Calculated properties

Within RPBE ΔSCF on r2SCAN+rVV10 geometries, a surface Ir atom (bonded to H and 9 Ir; 0.1 Å above the adsorbate-free surface's top heavy atom) beside the adsorbed product of the step OH* → O* + H* (earlier: OH is adsorbed alone) on bare Ir(111) surface (coverage 0.98 per nm²) (remark: the product may have lower forms) is found to have an Ir 4f7/2 BE (vs. E_F, one-point calibration to experiment) of 60.49 eV and an Ir 4f7/2 BE shift from the substrate signal of -0.32 eV.